{"formula": "lithiowodginite (LiTa₃O₈)", "case": "antisite Ta on the Li sublattice (Ta_Li)", "xc": "r2SCAN with HSE06 band edges", "remark": "further charges may be stable", "transition level ε(+4/+3) measured from the VBM [eV]": 4.00, "transition level ε(+4/+3) measured down from the CBM [eV]": 0.94, "transition level ε(+3/+2) measured from the VBM [eV]": 4.05, "transition level ε(+3/+2) measured down from the CBM [eV]": 0.89}
{"formula": "trirutile CoTa₂O₆", "xc": "r2SCAN+U", "E_above_hull [meV/atom]": 0.0, "theoretical density [g/cc]": 8.31, "formation energy E_f calculated with spin–orbit coupling (SOC) [eV/atom]": -2.811}